First-principles data

tetragonal Bi2CeNi in No. 129 was studied in r2SCAN+rVV10, where its formation energy per atom equals -0.6 eV atom⁻¹.
orthorhombic C2H7NaO4S2 in No. 33 was studied in r2SCAN+rVV10, where its formation energy per atom equals -0.8 eV atom⁻¹.
Within r2SCAN+rVV10, trigonal Cl6KSrY in No. 163 is found to have a formation energy per atom of -2.7 eV atom⁻¹.
trigonal NiO8P2Th in No. 164 was studied in r2SCAN+U, where its formation energy per atom equals -2.8 eV atom⁻¹.